According to transition-state theory on r²SCAN+rVV10, the reaction PH3(g) → PH2* + H* (dissociative adsorption; PH2 goes to the Si atom and H to the Ge atom) at two neighbouring rebonded atoms at a step's foot (bare Si and bare Ge) on otherwise H-covered Si(001)-2×1 with rebonded SB steps (4.73 nm² cell) (remark: this method missed its lab check on barriers) has a base-10 logarithm of the rate constant (s⁻¹) at 400 °C, with the adsorbed state as the initial state of 11.7, a base-10 logarithm of the rate constant (s⁻¹) at 600 °C, with the adsorbed state as the initial state of 11.8, a base-10 logarithm of the rate constant (s⁻¹) at 800 °C, with the adsorbed state as the initial state of 11.9 and a base-10 logarithm of the rate constant (s⁻¹) at 1000 °C, with the adsorbed state as the initial state of 12.0.
According to transition-state theory on r²SCAN+rVV10, the reaction H* + H* → H2(g) (recombinative desorption) with one atom from each of two neighbouring top atoms that aren't dimerised (SiH-H and SiH-H) on H-covered Si(001)-2×1 (2.36 nm² cell) (remark: this method missed its lab check on barriers; a lower path may exist) has a base-10 logarithm of the barrier-crossing rate constant in s⁻¹ at 400 °C of -6.4, a base-10 logarithm of the barrier-crossing rate constant in s⁻¹ at 600 °C of -1.9, a base-10 logarithm of the barrier-crossing rate constant in s⁻¹ at 800 °C of 1.0 and a base-10 logarithm of the barrier-crossing rate constant in s⁻¹ at 1000 °C of 3.0.
At the transition-state theory on r²SCAN+rVV10 level, the reaction O-Hf(MeCp)2(OMe)* → O-HfH(MeCp)2* + H2C=O (β-hydride elimination; following O-H* + Hf(MeCp)2Me(OMe) → O-Hf(MeCp)2(OMe)* + CH4; the grafted Hf is bonded to one O of the surface) on α-cristobalite SiO2(101) with 4.9 single silanols per nm² (1.63 nm² cell) (remark: not checked against measurements; a lower path may exist) shows a base-10 logarithm of the barrier-crossing rate constant in s⁻¹ at 100 °C of -22.5, a base-10 logarithm of the barrier-crossing rate constant in s⁻¹ at 200 °C of -15.0, a base-10 logarithm of the barrier-crossing rate constant in s⁻¹ at 300 °C of -10.1 and a base-10 logarithm of the barrier-crossing rate constant in s⁻¹ at 400 °C of -6.7.